First-principles data

CdSc₂S₄ thiospinel, at the r²SCAN equilibrium geometry / B3LYP / theoretical least direct gap: 2.32 eV [observed: band gap = 2.3 eV (spinel)]